## aminated monoclinic HfO2(001), with 3.8 bridging NH2 and 3.8 bridging OH per nm², after adding 3.8 HF per nm², one impact of a neutral 50 eV Ar atom, normal incidence, b(F) = 0.12 Å and b(Hf) = 1.94 Å, with F 0.3 Å above and Hf 0.8 Å below the top, Ts = 0 K, taken at maximum projectile force
r²SCAN molecular dynamics results
remark: one trajectory, not a mean
force felt by the impacting particle: 47.4 eV/Å
projectile distance to the closest fluorine atom: 1.32 Å
projectile depth below the topmost host atom (negative if above): -1.32 Å